rev-vdW-DF2 gives W(CH3NCH2) adsorbed on the W (110) facet a shortest bond between an W atom of the adsorbate and an W atom of the surface of 2.45 Å, a d_min(C–W), adsorbate C to surface W of 2.40 Å, a d_min(H–W), adsorbate H to surface W of 2.15 Å, a d_min(N–W), adsorbate N to surface W of 2.17 Å, a largest C-H bond length inside the adsorbate of 1.14 Å and an intra-adsorbate W–N bond length of 2.11 Å.